Simulation summary

iron(III) sulfide (space group R-3) by HSE06 -> magnetic moment per atom 0.4 μB/atom